{"formula": "amorphous Al2O3 with 7.2×10¹⁴ OH/cm²", "case": "reaction SiCl4 → SiCl3* + Cl*, cell footprint 1.11 nm², gas pressure set to 10 Pa", "xc": "transition-state theory on ωB97M-V//r2SCAN+rVV10", "remark": "r2SCAN+rVV10 missed its lab check on sticking probabilities; a higher saddle may lie on the way; a product has no bond to the surface, and might desorb; includes a surface proton's move; one patch of a glass that a learned potential made; other bonds change too; the product can fall back, so it assumes a further step that takes 1 s; the slab has a lower form; with estimated vibrations", "log10 of the net rate per site in s⁻¹, ignoring competing reactions (150 °C)": 1.0, "log10 of the net rate per site in s⁻¹, ignoring competing reactions (250 °C)": -1.8, "log10 of the net rate per site in s⁻¹, ignoring competing reactions (350 °C)": -3.7, "log10 of the net rate per site in s⁻¹, ignoring competing reactions (450 °C)": -5.0}
{"formula": "clean molybdenum (110) surface", "case": "reaction Hf(NMe2)4 → C8H23HfN4* + H* (by C-H scission; Hf(NMe2)4 = tetrakis(dimethylamido)hafnium) at a full inhibitor layer of 3-hexyne (bound by hexyne → C6H9* + ½ H2; 3.3 per nm²), cell footprint 1.54 nm², gas pressure set to 10 Pa", "xc": "transition-state theory on optB88-vdW//r2SCAN+rVV10", "remark": "not checked against measurements; a product has no bond to the surface, and might desorb; assumes that the H is carried off; with estimated vibrations", "log10 of the net rate per site in s⁻¹, ignoring competing reactions (150 °C)": -23.8, "log10 of the net rate per site in s⁻¹, ignoring competing reactions (250 °C)": -20.4, "log10 of the net rate per site in s⁻¹, ignoring competing reactions (350 °C)": -18.1}
{"formula": "clean copper (111) surface", "case": "reaction C5H7O2* + H2O → Hacac + OH* at a full inhibitor layer of acetylacetone (enol) (bound by Hacac → C5H7O2* + ½ H2; 2.7 per nm²), cell footprint 1.48 nm², gas pressure set to 10 Pa", "xc": "transition-state theory on optB88-vdW//r2SCAN+rVV10", "remark": "r2SCAN+rVV10 missed its lab check on layers' densities and losses; an upper limit; from a constrained structure, not a true saddle; includes a rearrangement of the surface; with estimated vibrations", "log10 of the net rate per site in s⁻¹, ignoring competing reactions (150 °C)": -1.7, "log10 of the net rate per site in s⁻¹, ignoring competing reactions (250 °C)": -0.2, "log10 of the net rate per site in s⁻¹, ignoring competing reactions (350 °C)": 0.7, "log10 of the net rate per site in s⁻¹, ignoring competing reactions (450 °C)": 1.4}
{"formula": "amorphous SiO2 with 4.1×10¹⁴ OH/cm²", "case": "reaction [C4H9O3P]H* + HfCp(NMe2)3 → [C4H9O3P]Hf(C5H5)(NMe2)2* + HNMe2 (HfCp(NMe2)3 = (cyclopentadienyl)tris(dimethylamido)hafnium) at a full inhibitor layer of butylphosphonic acid (bound by BuPO3H2 + OH* → PC4H10O3* + H2O; 3.4 per nm²), cell footprint 1.45 nm², gas pressure set to 10 Pa", "xc": "transition-state theory on HSE06-D3(BJ)//r2SCAN+rVV10", "remark": "not checked against measurements; from a constrained structure, not a true saddle; one patch of a glass that a learned potential made; the slab has a lower form; the top may be a constrained point on the way into the layer; with estimated vibrations", "log10 of the net rate per site in s⁻¹, ignoring competing reactions (150 °C)": -3.8, "log10 of the net rate per site in s⁻¹, ignoring competing reactions (250 °C)": -4.0, "log10 of the net rate per site in s⁻¹, ignoring competing reactions (350 °C)": -4.2}